{"formula": "a-GaZnO (Ga:Zn = 1:2)", "case": "H atom (of a hydroxyl; nearest O at 0.968 and 2.24 Å; its O has Zn at 2.05 Å (which has 3 O), Zn at 2.08 Å (5 O), Zn at 2.16 Å (5 O)) at interstitial H (charge -1; as a hydroxyl; nearest metals Zn at 2.2 Å, Zn at 2.4 Å, Zn at 2.4 Å, Zn at 2.4 Å and Zn at 2.7 Å)", "xc": "HSE06 on r²SCAN geometries", "remark": "such values missed their lab check, which had only other elements; a learned potential made the glass; metals trap two of the electrons, and in HSE06 such forms are almost never as stable as charge +1; includes a lasting rearrangement of the glass", "C_Q (e²qQ/h) of ²H [MHz]": 0.306, "EFG asymmetry parameter η": 0.01}
{"formula": "amorphous In-Ga-Zn-O (In:Ga:Zn = 2:3:1)", "case": "H atom (of a hydroxyl; nearest O at 1.017 and 1.59 Å; its O has Zn at 2.02 Å (which has 4 O), In at 2.19 Å (6 O), In at 2.25 Å (6 O)) at interstitial H (charge +1; as a hydroxyl; nearest metals Ga at 2.5 Å, In at 2.6 Å, Zn at 2.7 Å, In at 2.8 Å and Ga at 2.8 Å)", "xc": "LAK on r²SCAN geometries", "remark": "such values missed their lab check, which had only other elements; a learned potential made the glass", "C_Q (e²qQ/h) of ²H [MHz]": 0.153, "EFG asymmetry parameter η": 0.07}
{"formula": "amorphous In-Ga-Zn-O (In:Ga:Zn = 2:1:3)", "case": "H atom (of a hydroxyl; nearest O at 0.971 and 2.17 Å; its O has Zn at 1.94 Å (which has 4 O), Zn at 2.08 Å (4 O)) at an O vacancy holding two H (charge +2; as one H on metal and a hydroxyl; the missing O was bonded to 4 In; nearest metals In at 2.2 Å, In at 2.2 Å, In at 2.5 Å, Zn at 3.0 Å and In at 3.1 Å)", "xc": "LAK on r²SCAN geometries", "remark": "such values missed their lab check, which had only other elements; a learned potential made the glass; includes a lasting rearrangement of the glass", "C_Q (e²qQ/h) of ²H [MHz]": 0.282, "EFG asymmetry parameter η": 0.04}
{"formula": "a-InZnO (In:Zn = 1:3)", "case": "H atom (of a hydroxyl; nearest O at 1.005 and 1.66 Å; its O has Zn at 2.04 Å (which has 4 O), Zn at 2.05 Å (4 O), In at 2.21 Å (6 O)) at interstitial H (charge +1; as a hydroxyl; nearest metals Zn at 2.3 Å, Zn at 2.4 Å, In at 2.7 Å, Zn at 2.9 Å and Zn at 3.2 Å)", "xc": "LAK on r²SCAN geometries", "remark": "such values missed their lab check, which had only other elements; a learned potential made the glass; includes a lasting rearrangement of the glass", "C_Q (e²qQ/h) of ²H [MHz]": 0.183, "EFG asymmetry parameter η": 0.04}
{"formula": "a-InGaO (In:Ga = 3:1)", "case": "H atom (neighbours In at 1.92 Å (which has 5 O), In at 1.94 Å (5 O), In at 2.43 Å (6 O); nearest O at 2.44 and 2.58 Å) at interstitial H (charge -1; as H on metal; nearest metals In at 1.9 Å, In at 1.9 Å, In at 2.4 Å, In at 3.1 Å and In at 3.2 Å)", "xc": "HSE06 on r²SCAN geometries", "remark": "such values missed their lab check, which had only other elements; a learned potential made the glass; usually not the lowest form at this charge", "C_Q (e²qQ/h) of ²H [MHz]": 0.051, "EFG asymmetry parameter η": 0.41}
{"formula": "a-InZnO (In:Zn = 1:1)", "case": "H atom (of a hydroxyl; nearest O at 1.002 and 1.71 Å; its O has Zn at 1.90 Å (which has 4 O), Zn at 2.03 Å (4 O), In at 2.35 Å (5 O)) at interstitial H (charge +1; as a hydroxyl; nearest metals Zn at 2.5 Å, Zn at 2.5 Å, In at 2.7 Å, In at 3.0 Å and In at 3.0 Å)", "xc": "HSE06 on r²SCAN geometries", "remark": "such values missed their lab check, which had only other elements; a learned potential made the glass", "C_Q (e²qQ/h) of ²H [MHz]": 0.188, "EFG asymmetry parameter η": 0.01}
{"formula": "amorphous In-Ga-Zn-O (In:Ga:Zn = 5:1:6)", "case": "H atom (neighbours In at 1.96 Å (which has 5 O), In at 2.01 Å (5 O); nearest O at 2.71 and 2.88 Å) at an O vacancy holding one H (charge +1; as H on metal; the missing O was bonded to 3 In; nearest metals In at 2.1 Å, In at 2.3 Å, In at 2.5 Å, Zn at 3.4 Å and In at 3.5 Å)", "xc": "HSE06 on r²SCAN geometries", "remark": "such values missed their lab check, which had only other elements; a learned potential made the glass", "C_Q (e²qQ/h) of ²H [MHz]": 0.046, "EFG asymmetry parameter η": 0.28}
{"formula": "amorphous In-Zn oxide (In:Zn = 5:1)", "case": "H atom (neighbours In at 1.84 Å (which has 4 O), In at 2.18 Å (4 O); nearest O at 2.62 and 2.73 Å) at an O vacancy holding one H (charge -1; as H on metal; the missing O was bonded to 4 In; nearest metals In at 1.7 Å, In at 2.4 Å, In at 2.4 Å, In at 2.8 Å and Zn at 3.4 Å)", "xc": "HSE06 on r²SCAN geometries", "remark": "such values missed their lab check, which had only other elements; a learned potential made the glass; metals trap two of the electrons, and in HSE06 such forms are almost never as stable as charge +1", "C_Q (e²qQ/h) of ²H [MHz]": 0.047, "EFG asymmetry parameter η": 0.28}
{"formula": "amorphous In-Ga-Zn oxide (In:Ga:Zn = 1:4:1)", "case": "H atom (of a hydroxyl; nearest O at 1.002 and 1.67 Å; its O has Ga at 1.89 Å (which has 5 O), Ga at 1.90 Å (4 O)) at interstitial H (charge -1; as a hydroxyl; nearest metals Ga at 2.3 Å, Ga at 2.4 Å, Ga at 2.6 Å, Ga at 2.7 Å and Ga at 2.8 Å)", "xc": "r2SCAN", "remark": "such values missed their lab check, which had only other elements; a learned potential made the glass; metals trap two of the electrons, and in HSE06 such forms are almost never as stable as charge +1; includes a lasting rearrangement of the glass", "C_Q (e²qQ/h) of ²H [MHz]": 0.186, "EFG asymmetry parameter η": 0.12}
{"formula": "amorphous In-Ga-Zn-O (In:Ga:Zn = 1:1:4)", "case": "H atom (of a hydroxyl; nearest O at 0.968 and 2.73 Å; its O has Zn at 2.05 Å (which has 4 O), Zn at 2.08 Å (4 O), In at 2.48 Å (5 O)) at an O vacancy holding two H (charge +2; as one H on metal and a hydroxyl; the missing O was bonded to 1 In, 1 Ga and 2 Zn; nearest metals Ga at 1.9 Å, Zn at 2.0 Å, In at 2.6 Å, Ga at 3.3 Å and Zn at 3.5 Å)", "xc": "LAK on r²SCAN geometries", "remark": "such values missed their lab check, which had only other elements; a learned potential made the glass; the structure isn't a minimum in HSE06", "C_Q (e²qQ/h) of ²H [MHz]": 0.301, "EFG asymmetry parameter η": 0.05}
{"formula": "amorphous In-Ga-Zn-O (In:Ga:Zn = 2:1:2)", "case": "H atom (of a hydroxyl; nearest O at 0.989 and 1.64 Å; its O has Zn at 2.04 Å (which has 5 O), Zn at 2.08 Å (4 O), In at 2.26 Å (5 O)) at interstitial H (charge -1; as a hydroxyl; nearest metals Zn at 2.4 Å, Zn at 2.5 Å, In at 2.7 Å, In at 2.9 Å and In at 3.0 Å)", "xc": "HSE06 on r²SCAN geometries", "remark": "such values missed their lab check, which had only other elements; a learned potential made the glass; it may ionize in a larger cell; metals trap two of the electrons, and in HSE06 such forms are almost never as stable as charge +1; includes a lasting rearrangement of the glass", "C_Q (e²qQ/h) of ²H [MHz]": 0.219, "EFG asymmetry parameter η": 0.04}
{"formula": "amorphous In-Ga-Zn-O (In:Ga:Zn = 1:3:2)", "case": "H atom (neighbours Ga at 1.58 Å (which has 4 O), Zn at 2.08 Å (4 O); nearest O at 2.70 and 2.70 Å) at an O vacancy with one H 3.6 Å away (charge -1; as H on metal; the missing O was bonded to 1 Ga and 3 Zn; the metals nearest to the vacant site are Zn at 1.2 Å, Ga at 1.6 Å, Zn at 2.4 Å, Ga at 3.0 Å and Ga at 3.5 Å)", "xc": "LAK on r²SCAN geometries", "remark": "such values missed their lab check, which had only other elements; a learned potential made the glass; metals trap two of the electrons, and in HSE06 such forms are almost never as stable as charge +1", "C_Q (e²qQ/h) of ²H [MHz]": 0.081, "EFG asymmetry parameter η": 0.09}
{"formula": "a-InGaO (In:Ga = 1:5)", "case": "H atom (neighbours Ga at 1.58 Å (which has 3 O); nearest O at 2.62 and 2.67 Å; H at 2.23 Å) at an O vacancy holding two H (charge 0; as two H on metals; the missing O was bonded to 3 Ga; nearest metals Ga at 1.9 Å, Ga at 2.0 Å, Ga at 2.1 Å, Ga at 3.7 Å and Ga at 3.9 Å)", "xc": "r2SCAN", "remark": "such values missed their lab check, which had only other elements; a learned potential made the glass", "C_Q (e²qQ/h) of ²H [MHz]": 0.071, "EFG asymmetry parameter η": 0.13}
{"formula": "a-GaZnO (Ga:Zn = 1:1)", "case": "H atom (of a hydroxyl; nearest O at 0.967 and 2.52 Å; its O has Ga at 1.87 Å (which has 4 O), Zn at 2.04 Å (4 O)) at an O vacancy holding two H (charge +2; as one H on metal and a hydroxyl; the missing O was bonded to 2 Ga and 1 Zn; nearest metals Zn at 1.7 Å, Ga at 1.8 Å, Ga at 3.0 Å, Ga at 3.1 Å and Ga at 3.6 Å)", "xc": "HSE06 on r²SCAN geometries", "remark": "such values missed their lab check, which had only other elements; a learned potential made the glass; includes a lasting rearrangement of the glass", "C_Q (e²qQ/h) of ²H [MHz]": 0.302, "EFG asymmetry parameter η": 0.06}
{"formula": "amorphous In-Ga oxide (In:Ga = 1:1)", "case": "H atom (neighbours Ga at 1.77 Å (which has 4 O), In at 2.14 Å (5 O), In at 2.30 Å (6 O); nearest O at 2.39 and 2.44 Å) at interstitial H (charge -1; as H on metal; nearest metals Ga at 1.8 Å, In at 2.1 Å, In at 2.3 Å, In at 3.0 Å and Ga at 3.3 Å)", "xc": "LAK on r²SCAN geometries", "remark": "such values missed their lab check, which had only other elements; a learned potential made the glass; usually not the lowest form at this charge", "C_Q (e²qQ/h) of ²H [MHz]": 0.033, "EFG asymmetry parameter η": 0.83}
{"formula": "amorphous In-Ga-Zn-O (In:Ga:Zn = 3:1:1)", "case": "H atom (neighbours In at 1.86 Å (which has 5 O), In at 1.93 Å (5 O); nearest O at 2.51 and 2.52 Å) at interstitial H (charge -1; as H on metal; nearest metals In at 1.9 Å, In at 1.9 Å, Ga at 3.2 Å, Ga at 3.3 Å and Ga at 3.3 Å)", "xc": "LAK on r²SCAN geometries", "remark": "such values missed their lab check, which had only other elements; a learned potential made the glass; usually not the lowest form at this charge", "C_Q (e²qQ/h) of ²H [MHz]": 0.048, "EFG asymmetry parameter η": 0.57}
{"formula": "a-InGaO (In:Ga = 1:2)", "case": "H atom (neighbours Ga at 1.63 Å (which has 3 O), In at 2.22 Å (4 O), In at 2.31 Å (5 O); nearest O at 2.68 and 2.71 Å) at an O vacancy holding one H (charge +1; as H on metal; the missing O was bonded to 2 In and 2 Ga; nearest metals Ga at 1.9 Å, In at 2.1 Å, In at 2.3 Å, Ga at 2.5 Å and Ga at 3.7 Å)", "xc": "r2SCAN", "remark": "such values missed their lab check, which had only other elements; a learned potential made the glass; the structure isn't a minimum in HSE06", "C_Q (e²qQ/h) of ²H [MHz]": 0.063, "EFG asymmetry parameter η": 0.33}
{"formula": "a-GaZnO (Ga:Zn = 2:1)", "case": "H atom (of a hydroxyl; nearest O at 0.976 and 2.01 Å; its O has Ga at 2.00 Å (which has 5 O), Ga at 2.14 Å (5 O), Zn at 2.15 Å (4 O)) at interstitial H (charge -1; as a hydroxyl; nearest metals Ga at 2.5 Å, Zn at 2.6 Å, Ga at 2.7 Å, Zn at 2.7 Å and Zn at 2.9 Å)", "xc": "HSE06 on r²SCAN geometries", "remark": "such values missed their lab check, which had only other elements; a learned potential made the glass; metals trap two of the electrons; includes a lasting rearrangement of the glass", "C_Q (e²qQ/h) of ²H [MHz]": 0.260, "EFG asymmetry parameter η": 0.02}
{"formula": "a-In2O3", "case": "H atom (of a hydroxyl; nearest O at 0.974 and 2.34 Å; its O has In at 2.11 Å (which has 6 O), In at 2.20 Å (6 O), In at 2.33 Å (6 O)) at interstitial H (charge +1; as a hydroxyl; nearest metals In at 2.5 Å, In at 2.6 Å, In at 2.6 Å, In at 3.0 Å and In at 3.4 Å)", "xc": "HSE06 on r²SCAN geometries", "remark": "such values missed their lab check, which had only other elements; a learned potential made the glass", "C_Q (e²qQ/h) of ²H [MHz]": 0.275, "EFG asymmetry parameter η": 0.04}